Calculated properties

[LDA] Sc2Zr3N4 (scandium zirconium nitride) (space group P-3m1, trigonal), Bi_Sc center, on 1 of 8 sublattice sites (remark: doubtful: it includes the strain energy of another functional's geometry): substitution energy = 7.74 eV